Simulation summary

According to r2SCAN meta-GGA, the Si(001)–Hf₅Sn₃ interface has an interface energy E_int of 0.29 J/m^2.

At the r2SCAN meta-GGA level, the β-Ga₂O₃(100)–Ir₂P interface shows an interface energy E_int of 1.56 J/m^2.

At the r2SCAN meta-GGA level, the diamond(110)–Nb₂AlC interface shows an interface energy E_int of 2.38 J/m^2.

According to r2SCAN meta-GGA, the H-terminated diamond(001)–HfNi₂Si₂ interface has an interface energy E_int of 2.16 J/m^2.

According to r2SCAN meta-GGA, the 4H-SiC(0001)–LaOs₂ interface has an interface energy E_int of 1.09 J/m^2.

According to r2SCAN meta-GGA, the 6H-SiC(000-1)–HfGe interface has an interface energy E_int of 1.91 J/m^2.

According to r2SCAN meta-GGA, the ZnO(0001)–HfH₂ interface has an interface energy E_int of -5.45 J/m^2.

According to r2SCAN meta-GGA, the c-BN(001)–PtGe₂ interface has an interface energy E_int of 4.55 J/m^2.

According to r2SCAN meta-GGA, the Si(110)–Zr₂Si interface, with In segregation has an interface energy E_int of 0.81 J/m^2.

At the r2SCAN meta-GGA level, the 4H-SiC(000-1)–LaGa₂ interface shows an interface energy E_int of 1.78 J/m^2.

According to r2SCAN meta-GGA, the AlN(0001)–TiH₂ interface has an interface energy E_int of 1.86 J/m^2.

According to r2SCAN meta-GGA, the Si(110)–ZrC interface has an interface energy E_int of 1.07 J/m^2.

According to r2SCAN meta-GGA, the diamond(001)–LaGe interface has an interface energy E_int of 2.95 J/m^2.

At the r2SCAN meta-GGA level, the ZnO(000-1)–ScAs interface shows an interface energy E_int of -2.48 J/m^2.

According to r2SCAN meta-GGA, the GaP(001)–PdTe interface has an interface energy E_int of 0.56 J/m^2.

According to r2SCAN meta-GGA, Os on InGaAs2(110) has an interface energy E_int of 1.49 J/m^2.

According to r2SCAN meta-GGA, Ho on InGaAs2(001) has an interface energy E_int of -3.35 J/m^2.

According to r2SCAN meta-GGA, the InAlAs₂(110)–HfMo₂ interface has an interface energy E_int of 0.66 J/m^2.

According to r2SCAN meta-GGA, the GaSb(110)–Er₂Pt interface has an interface energy E_int of -0.29 J/m^2.

At the r2SCAN meta-GGA level, the Ge(111)–YCu₂ interface shows an interface energy E_int of -1.25 J/m^2.

According to r2SCAN meta-GGA, HfPd3 on 6H-SiC(000-1) has an interface energy E_int of 1.54 J/m^2.

At the r2SCAN meta-GGA level, the Si(111)–ScSi interface, with C segregation shows an interface energy E_int of 1.12 J/m^2.

At the r2SCAN meta-GGA level, the O-terminated diamond(110)–ZrSi₂ interface shows an interface energy E_int of -3.64 J/m^2.

At the r2SCAN meta-GGA level, the InGaP₂(110)–Au interface shows an interface energy E_int of 0.48 J/m^2.